Calculated properties

BaMgZn2Al2 (No. 164); r²SCAN; principal component of the electric field gradient at the barium site: -4.07 ×10²¹ V/m²; electric field gradient asymmetry η at the barium nucleus: 0.00; unsigned quadrupole coupling constant (QCC) of Ba: 23.2 MHz; position of the highest-frequency peak in the barium NQR spectrum: 11.6 MHz; principal component of the electric field gradient at the magnesium site: -0.02 ×10²¹ V/m²; principal component of the electric field gradient at the zinc site: 4.07 ×10²¹ V/m²
TaWSe4 (P-6m2); r²SCAN+rVV10; principal component of the electric field gradient at the tantalum site: -17.1 ×10²¹ V/m²; electric field gradient asymmetry η at the tantalum nucleus: 0.00; unsigned quadrupole coupling constant (QCC) of Ta: 1310 MHz; position of the highest-frequency peak in the tantalum NQR spectrum: 281 MHz; principal component of the electric field gradient at the tungsten site: -19.2 ×10²¹ V/m²; electric field gradient asymmetry η at the tungsten nucleus: 0.00
Y2Mn2Co15 (R-3m); r²SCAN; principal component of the electric field gradient at the yttrium site: 2.99 ×10²¹ V/m²; electric field gradient asymmetry η at the yttrium nucleus: 0.00; principal component of the electric field gradient at the manganese site: 4.08 ×10²¹ V/m²; electric field gradient asymmetry η at the manganese nucleus: 0.00; unsigned quadrupole coupling constant (QCC) of Mn: 32.5 MHz; position of the highest-frequency peak in the manganese NQR spectrum: 9.76 MHz
NiTaO4 (No. 109); r²SCAN+U; principal component of the electric field gradient at the nickel site: -3.28 ×10²¹ V/m²; electric field gradient asymmetry η at the nickel nucleus: 0.34; unsigned quadrupole coupling constant (QCC) of Ni: 12.9 MHz; position of the highest-frequency peak in the nickel NQR spectrum: 6.56 MHz; principal component of the electric field gradient at the tantalum site: -22.3 ×10²¹ V/m²; electric field gradient asymmetry η at the tantalum nucleus: 0.26
NbRhSi (Pnma); r²SCAN; principal component of the electric field gradient at the silicon site: -0.76 ×10²¹ V/m²; electric field gradient asymmetry η at the silicon nucleus: 0.65
MgPd2As (No. 63); r²SCAN; principal component of the electric field gradient at the magnesium site: 1.02 ×10²¹ V/m²; electric field gradient asymmetry η at the magnesium nucleus: 0.57; unsigned quadrupole coupling constant (QCC) of Mg: 4.92 MHz; position of the highest-frequency peak in the magnesium NQR spectrum: 1.40 MHz; principal component of the electric field gradient at the arsenic site: -6.16 ×10²¹ V/m²; electric field gradient asymmetry η at the arsenic nucleus: 0.53
Au8Ga2Ge (No. 12); r²SCAN; principal component of the electric field gradient at the gallium site: 2.42 ×10²¹ V/m²; electric field gradient asymmetry η at the gallium nucleus: 0.81; unsigned quadrupole coupling constant (QCC) of Ga: 10.0 MHz; position of the highest-frequency peak in the gallium NQR spectrum: 5.53 MHz; principal component of the electric field gradient at the germanium site: -8.31 ×10²¹ V/m²; electric field gradient asymmetry η at the germanium nucleus: 0.06
Sc3RhGa3Sn2 (No. 189); r²SCAN; principal component of the electric field gradient at the gallium site: -9.06 ×10²¹ V/m²; electric field gradient asymmetry η at the gallium nucleus: 0.04; unsigned quadrupole coupling constant (QCC) of Ga: 37.5 MHz; position of the highest-frequency peak in the gallium NQR spectrum: 18.7 MHz; principal component of the electric field gradient at the tin site: -13.3 ×10²¹ V/m²; electric field gradient asymmetry η at the tin nucleus: 0.00
Rb2Hf(PO4)2 (No. 147); r²SCAN; principal component of the electric field gradient at the rubidium site: -2.54 ×10²¹ V/m²; electric field gradient asymmetry η at the rubidium nucleus: 0.00; unsigned quadrupole coupling constant (QCC) of Rb: 8.19 MHz; position of the highest-frequency peak in the rubidium NQR spectrum: 4.09 MHz; principal component of the electric field gradient at the hafnium site: 3.07 ×10²¹ V/m²; electric field gradient asymmetry η at the hafnium nucleus: 0.00
YbRhIn5 (No. 123); r²SCAN; principal component of the electric field gradient at the rhodium site: -0.83 ×10²¹ V/m²; electric field gradient asymmetry η at the rhodium nucleus: 0.00
SrPdZnSi2 (No. 119); r²SCAN; principal component of the electric field gradient at the strontium site: 1.00 ×10²¹ V/m²; electric field gradient asymmetry η at the strontium nucleus: 0.00; unsigned quadrupole coupling constant (QCC) of Sr: 7.40 MHz; position of the highest-frequency peak in the strontium NQR spectrum: 1.23 MHz; principal component of the electric field gradient at the palladium site: -0.87 ×10²¹ V/m²; electric field gradient asymmetry η at the palladium nucleus: 0.00
PdAu2Sn3 (No. 167); r²SCAN; principal component of the electric field gradient at the palladium site: -4.69 ×10²¹ V/m²; electric field gradient asymmetry η at the palladium nucleus: 0.00; unsigned quadrupole coupling constant (QCC) of Pd: 74.9 MHz; position of the highest-frequency peak in the palladium NQR spectrum: 22.5 MHz; principal component of the electric field gradient at the tin site: -5.87 ×10²¹ V/m²; electric field gradient asymmetry η at the tin nucleus: 0.08
K3Sr2UTe6 (C2/m); r²SCAN+rVV10; principal component of the electric field gradient at the strontium site: 1.15 ×10²¹ V/m²; electric field gradient asymmetry η at the strontium nucleus: 0.17; unsigned quadrupole coupling constant (QCC) of Sr: 8.48 MHz; position of the highest-frequency peak in the strontium NQR spectrum: 1.41 MHz
VPd7 (No. 139); r²SCAN; principal component of the electric field gradient at the vanadium site: -1.31 ×10²¹ V/m²; electric field gradient asymmetry η at the vanadium nucleus: 0.26; unsigned quadrupole coupling constant (QCC) of V: 1.64 MHz; position of the highest-frequency peak in the vanadium NQR spectrum: 0.349 MHz
SrBiO2(NO3) (No. 8); r²SCAN; principal component of the electric field gradient at the strontium site: -2.75 ×10²¹ V/m²; electric field gradient asymmetry η at the strontium nucleus: 0.92; unsigned quadrupole coupling constant (QCC) of Sr: 20.3 MHz; position of the highest-frequency peak in the strontium NQR spectrum: 3.14 MHz; principal component of the electric field gradient at the bismuth site: -40.9 ×10²¹ V/m²; electric field gradient asymmetry η at the bismuth nucleus: 0.36
Mg3MnO4 (Pm-3m); r²SCAN+U; principal component of the electric field gradient at the magnesium site: -0.034 ×10²¹ V/m²; electric field gradient asymmetry η at the magnesium nucleus: 0.00; unsigned quadrupole coupling constant (QCC) of Mg: 0.163 MHz; position of the highest-frequency peak in the magnesium NQR spectrum: 0.049 MHz; principal component of the electric field gradient at the manganese site: 0.00 ×10²¹ V/m²